compound	symmetry	functional	result
LiHoSn	P63mc	r²SCAN	electronic density of states at the Fermi level N(EF) 0.17 per eV per atom
LiNaNpO₄	Imma, No. 74	r²SCAN	net magnetization 0.00 μB/atom
Cu₂Mg₂P₄Sr₃	P3̄m1, No. 164	r²SCAN	mn* parallel to the (001) plane 0.64 m₀; electron m* (∥ c) 0.96 m₀
Al₂Au₄Zr	Pnma, No. 62	r²SCAN	heat of formation -0.48 eV per atom
Sc2Ir3PtSi4	P-4m2	r²SCAN	ε2^inter(0.5 eV) 41; ε2^inter(0.75 eV) 47; ε2^inter(1 eV) 44; ε2^inter(1.25 eV) 33; ε2^inter(1.5 eV) 22; ε2^inter(2 eV) 13
As₂Hf₆Rh	P6̄2m, No. 189	r²SCAN	calculated E_gap with SO coupling 0.00 eV
Al₁₅Ba₂Mg₂	R3̄m, No. 166	r²SCAN	width of the hyperbolic region 0.00 eV; interband ε2 averaged over 800–2500 nm 84
YZr2Fe9	R-3m	r²SCAN	smallest iron–iron separation d_min 2.47 Å; dNN(Zr–Fe) 2.89 Å; dNN(Y–Fe) 2.91 Å